Calculated properties

r2SCAN meta-GGA gives a substitutional Ga impurity at the C site in eitelite Na2MgC2O6 (substituted fraction x = 1/8) a lattice constant a of 4.999 Å, a lattice constant c of 16.30 Å, a mean distance from the doped site to its 3 nearest neighbours of 1.752 Å and a change in volume per atom of 3.876 %. r2SCAN meta-GGA gives the Hf-Co-In compound Hf2Co2In in P4/mbm a lattice constant a of 7.179 Å, a lattice constant c of 3.189 Å, a density of 11.91 g/cm³, a mean distance to the nearest neighbour of 2.675 Å and a shortest distance between two atoms of 2.634 Å. r2SCAN meta-GGA predicts that ordered Ba0.25Ca0.75Al2 in R3m has a lattice constant a of 5.743 Å and a lattice constant c of 28.19 Å. r2SCAN meta-GGA gives the lanthanum osmium rhodium silicide La2OsRhSi4 in Pm a lattice constant a of 4.273 Å, a lattice constant b of 4.137 Å, a lattice constant c of 8.897 Å, a density of 7.431 g/cm³, a mean distance to the nearest neighbour of 2.587 Å and a mean distance from Os to its 4 nearest neighbours of 2.397 Å.